AsSe₂ (C2) | optB86b-vdW | calculated energy gap 0.63 eV
Pu₂B₃C₂ (Cmmm) | r²SCAN | calculated energy gap 0.00 eV